crystal	space group	method	remark	result
NaLaTi2O6	#155	r2SCAN meta-GGA	no self-trapped carrier was found	electron self-trapping energy 0.00 eV
TiO2	C2/m	r2SCAN meta-GGA	no self-trapped carrier was found	electron self-trapping energy 0.00 eV
Mg3Nb2O8	#64	r2SCAN meta-GGA	-	electron self-trapping energy 0.90 eV; depth of the self-trapped electron's level 2.04 eV; depth of the level of an electron self-trapped on Nb 2.04 eV
TiO(SO4)	#62	r2SCAN meta-GGA	-	electron self-trapping energy 0.69 eV; depth of the self-trapped electron's level 1.57 eV; depth of the level of an electron self-trapped on Ti 1.57 eV
orthorhombic perovskite YScO3	-	r2SCAN meta-GGA	-	electron self-trapping energy 0.48 eV; depth of the self-trapped electron's level 1.34 eV
Cd2V2O7	C2/m	r2SCAN meta-GGA	-	electron self-trapping energy 0.26 eV; depth of the self-trapped electron's level 0.83 eV
Zr25O30SeS19	#79	r2SCAN meta-GGA	no self-trapped carrier was found	electron self-trapping energy 0.00 eV
Rb3VO4	Pnma	r2SCAN meta-GGA	-	electron self-trapping energy 0.85 eV; depth of the self-trapped electron's level 1.90 eV; self-trapping energy of an electron on a metal or metalloid 0.85 eV
BaTaSbO6	P312	r2SCAN meta-GGA	-	electron self-trapping energy 0.25 eV; depth of the self-trapped electron's level 1.41 eV; self-trapping energy of an electron on a metal or metalloid 0.25 eV
K2PaTaO6	Fm-3m	r2SCAN meta-GGA	-	electron self-trapping energy 0.96 eV; depth of the self-trapped electron's level 1.82 eV; self-trapping energy of an electron on a metal or metalloid 0.96 eV
CsNaSbClF6	#36	r2SCAN meta-GGA	-	electron self-trapping energy 1.26 eV; depth of the self-trapped electron's level 3.07 eV; self-trapping energy of an electron on a metal or metalloid 1.26 eV
Ba2WO5	#62	r2SCAN meta-GGA	-	electron self-trapping energy 0.44 eV; depth of the self-trapped electron's level 1.14 eV